Computed values

| Crystal | System | Functional | Remark | Result |
|---|---|---|---|---|
| elementary step Rh(hfac)(CO)$_2$* → Rh(hfac)(CO)* + CO* on H-precovered Rh(111) (7.6 H/nm²) | 1.57 nm² cell, hfac: hexafluoroacetylacetonate | rev-vdW-DF2 | this method missed its lab check on clean surfaces' barriers; the barrier may be too high, as the path starts above the reactants' lowest state | activation barrier from the adsorbed reactant 0.29 eV; energy of the transition state relative to the gas-phase reactant -2.78 eV; energy of the transition state less that on the clean surface, both relative to the gas 0.20 eV |
| the reaction Al(N(CH3)2)2(Cp)* → Al(N(CH3)2)(Cp)* + N(CH3)2* on Al/Cu-terminated θ-CuAl2(101) | - | r2SCAN+rVV10//rev-vdW-DF2 | the same calculation in rev-vdW-DF2 missed its lab check; the surface itself rearranges | activation barrier from the adsorbed reactant 0.47 eV |
| reaction HfCp2Cl2* → HfCpCl2* + (Cp)* on Si-terminated HfSi(210) (axes b < c < a) | - | optB88-vdW//rev-vdW-DF2 | the same calculation in rev-vdW-DF2 missed its lab check; DFT didn't follow the whole path | activation barrier from the adsorbed reactant 0.89 eV; energy of the transition state relative to the gas-phase reactant -1.18 eV |
| fragmentation Ta(NH)Cl$_4$(a) → TaCl$_4$(a) + NH(a) on (10$\bar{1}$1)-oriented ε-TaN with nitrogen termination | - | r2SCAN+rVV10//rev-vdW-DF2 | the same calculation in rev-vdW-DF2 missed its lab check; a bond is so stretched that an adsorbate may be little more than its pieces; the saddle has no imaginary mode on a rigid slab; the barrier may be too low, as DFT didn't follow the whole path | activation barrier from the adsorbed reactant 0.94 eV |
| the reaction SiHCl* → SiH* + Cl* on Ni/Si-terminated NiSi(010) (axes b < a < c) | - | RPBE//rev-vdW-DF2 | the saddle is mainly another motion than the bond's breaking | activation barrier from the adsorbed reactant 0.49 eV |
| splitting of SiI$_3$OCH(CH$_3$)$_2$* into CH$_3$CH(CH$_3$)O* + SiI$_3$* on the mixed silicon/titanium-terminated Ti$_5$Si$_3$(0001) surface | - | r2SCAN+rVV10//rev-vdW-DF2 | the same calculation in rev-vdW-DF2 missed its lab check; run without spin, with rev-vdW-DF2's change with spin added; the program warned about an electronic state; an adsorbate has partly split; it probably has a faster way to split; further bonds break past the saddle | activation barrier from the adsorbed reactant 0.67 eV |
| HCl* dissociation to Cl* + H* on Si-terminated NiSi$_2$(111) at a preadsorbed Ni density of 15.6 nm⁻² | simulation cell of 1.15 nm² in the surface plane | r2SCAN+rVV10//rev-vdW-DF2 | the same calculation in rev-vdW-DF2 missed its lab check on clean surfaces' barriers | activation barrier from the adsorbed reactant 0.09 eV; reverse activation barrier from the separately adsorbed products 0.70 eV; energy of the transition state relative to the gas-phase reactant -0.42 eV |
| CH$_3$CH$_2$OH* dissociation to CH$_3$CH$_2$O* + H* on F/Ru(0001) with 11.8 F atoms/nm² | simulation cell of 1.02 nm² in the surface plane | optB88-vdW//rev-vdW-DF2 | the same calculation in rev-vdW-DF2 missed its lab check on clean surfaces' barriers | activation barrier from the adsorbed reactant 2.10 eV; reverse activation barrier from the separately adsorbed products 1.01 eV; energy of the transition state relative to the gas-phase reactant 0.45 eV; energy of the transition state less that on the clean surface, both relative to the gas 0.56 eV |
| splitting of surface-bound MoO$_2$Cl$_2$ into adsorbed MoOCl$_2$ and one oxygen adatom on the silicon-terminated (110) face of Mo$_3$Si precovered with 17.7 molybdenum atoms per square nanometer | simulation cell of 1.35 nm² in the surface plane | RPBE//rev-vdW-DF2 | an adsorbed state may be short-lived; it may split as it lands; the barrier may be far too high, as the path may not begin at the reactant's lowest pose | activation barrier from the adsorbed reactant 0.64 eV |
| reaction MeCpH* → (MeCp)* + H* on Hf/N-terminated HfN(100) | MeCpH: 1-methylcyclopentadiene | optB88-vdW//rev-vdW-DF2 | the same calculation in rev-vdW-DF2 missed its lab check | activation barrier from the adsorbed reactant 0.66 eV; energy of the transition state relative to the gas-phase reactant -1.22 eV |
| SiH$_2$I$_2$* → SiHI$_2$* + H* step on Si-terminated TaSi$_2$(10$\bar{1}$2) at a CH$_3$ precoverage of 7.9 nm⁻² | simulation cell of 1.53 nm² in the surface plane | r2SCAN+rVV10//rev-vdW-DF2 | the same calculation in rev-vdW-DF2 missed its lab check on clean surfaces' barriers; the surface itself rearranges; an adsorbed state may be short-lived; it may split as it lands; the layer has a lower arrangement that the search missed; the saddle is mainly another motion than the bond's breaking | activation barrier from the adsorbed reactant 0.58 eV |
| the reaction Ni(CH2CHCH2)2* → Ni(CH2CHCH2)* + CH2CHCH2* on Al-terminated NiAl(100) | - | RPBE//rev-vdW-DF2 | the top lies below the separated reactants or products | activation barrier from the adsorbed reactant -0.11 eV; energy of the transition state relative to the gas-phase reactant -2.23 eV |
| reaction Ru(tmm)(CO)3* → Ru(CO)3* + tmm* on Al-terminated RuAl(100) precovered with 14.9 Al per nm² | 1.61 nm² cell, tmm: trimethylenemethane | rev-vdW-DF2 | this method missed its lab check on clean surfaces' barriers; the surface itself rearranges; an adsorbed state may be short-lived; the barrier may be far too high, as the path may not begin at the reactant's lowest pose; the layer is metastable; the path may rise further; only an estimate, as no saddle converged | activation barrier from the adsorbed reactant 0.86 eV |
| the reaction TiBr4* → TiBr3* + Br* on Al-terminated γ-TiAl(110) precovered with 8.8 CH3 per nm² | 1.37 nm² cell | optB88-vdW//rev-vdW-DF2 | the same calculation in rev-vdW-DF2 missed its lab check on clean surfaces' barriers; the surface itself rearranges; the layer rearranges into a lower form than its reference; counts from the reactant's rearranged layer; the top may be too high, as its layer is in a higher form than the reactant's; the search may have missed a lower arrangement of the layer; may include a further rebuilding of the surface; the layer is metastable; only an estimate, as no saddle converged | activation barrier from the adsorbed reactant 0.99 eV |
| splitting of surface-bound Si$_3$H$_8$ into adsorbed SiH$_3$SiHSiH$_3$ and one hydrogen adatom on the silicon-terminated (112) face of tetragonal WSi$_2$ precovered with 8.0 chlorine atoms per square nanometer | simulation cell of 1.24 nm² in the surface plane | RPBE//rev-vdW-DF2 | the surface itself rearranges; the layer rearranges into a lower form than its reference; the layer has a lower arrangement that the search missed; counts from the reactant's rearranged layer; the top may be too high, as its layer is in a higher form than the reactant's; may include a further rebuilding of the surface; the reactant is unbound in this method, so this means little | activation barrier from the adsorbed reactant 2.31 eV |
| elementary step CH$_3$OH(ad) → CH$_3$O(ad) + H(ad) on acac-modified Ir(111) (ligand density 3.1 nm⁻²) | 1.61 nm² cell, acac: acetylacetonate | r2SCAN+rVV10//rev-vdW-DF2 | the same calculation in rev-vdW-DF2 missed its lab check on clean surfaces' barriers; the layer has a lower arrangement that the search missed; the layer rearranges into a higher form than its reference, and a lower one may exist; the search may have missed a lower arrangement of the layer | activation barrier from the adsorbed reactant 0.84 eV; energy of the transition state relative to the gas-phase reactant 0.32 eV |
| the reaction Si2Cl6* → SiCl2SiCl3* + Cl* on Si-terminated C54-TiSi2(111) precovered with 8.8 CH3 per nm² | 1.36 nm² cell | rev-vdW-DF2 | this method missed its lab check on clean surfaces' barriers; the surface itself rearranges; may include a further rebuilding of the surface; the barrier may be too low, as DFT didn't follow the whole path | activation barrier from the adsorbed reactant 1.47 eV; energy of the transition state relative to the gas-phase reactant 1.04 eV |
| reaction Al(hfac)Cl2* → AlCl2* + hfac* on Al/Cu-terminated η2-CuAl(001) (axes b < c < a) | hfac: hexafluoroacetylacetonate | optB88-vdW//rev-vdW-DF2 | the same calculation in rev-vdW-DF2 missed its lab check | activation barrier from the adsorbed reactant 1.49 eV; energy of the transition state relative to the gas-phase reactant -1.93 eV |
| the reaction SiClF* → SiF* + Cl* on Mo/Si-terminated tetragonal MoSi2(110) | - | RPBE//rev-vdW-DF2 | - | activation barrier from the adsorbed reactant 0.19 eV |
| Si$_3$H$_8$* → SiH$_3$SiH$_2$SiH$_2$* + H* step on Si-terminated NbSi$_2$(10$\bar{1}$2) at a N(CH$_3$)$_2$ precoverage of 3.9 nm⁻² | simulation cell of 1.53 nm² in the surface plane | rev-vdW-DF2 | this method missed its lab check on clean surfaces' barriers; an adsorbed state may be short-lived; it may split as it lands; the surface itself rearranges; the layer rearranges into a higher form than its reference, and a lower one may exist | activation barrier from the adsorbed reactant 0.01 eV |
| HBr* dissociation to Br* + H* on Al-terminated ZrAl$_3$(110) (D0₂₃ structure) | - | r2SCAN+rVV10//rev-vdW-DF2 | the same calculation in rev-vdW-DF2 missed its lab check | activation barrier from the adsorbed reactant 0.06 eV; energy of the transition state relative to the gas-phase reactant -0.22 eV |
| breakdown of CCHCHCHCCHCHC already adsorbed on platinum (111) into CHCHCCHCHCHC* and adsorbed C | - | optB88-vdW//rev-vdW-DF2 | the same calculation in rev-vdW-DF2 missed its lab check | activation barrier from the adsorbed reactant 1.45 eV |
| reaction Ti(CH3)Cp2* → TiCp2* + CH3* on Si-terminated TiSi(210) (axes b < c < a) | - | rev-vdW-DF2 | this method missed its lab check; the surface itself rearranges; only an estimate, as no saddle converged | activation barrier from the adsorbed reactant 0.74 eV |
| W(CH$_3$)(CH)* dissociation into W(CH)* and CH$_3$* on W(110) | - | rev-vdW-DF2 | this method missed its lab check | activation barrier from the adsorbed reactant 0.60 eV |